DFT results

crystal, symmetry, method, energy relative to the wurtzite structure [meV/atom]
cubic AlN (aluminum nitride), F-43m, DFT (r2SCAN), 24.08
B1 indium(III) nitride, -, DFT (LDA), 161.7